rev-vdW-DF2 predicts that Mo substituting for one Al atom at a depth of 5.7 Å in Al-terminated NiAl(100) has a Mo z-coordinate relative to the top atoms of the clean slab (positive towards vacuum) of -5.71 angstrom, an off-site displacement of Mo of 0.02 angstrom, a minimum Mo–Ni interatomic distance of 2.51 angstrom, a minimum Mo–Al interatomic distance of 2.87 angstrom, a QTAIM charge of Mo of 0.38 e and a maximum host-atom displacement of 0.06 angstrom.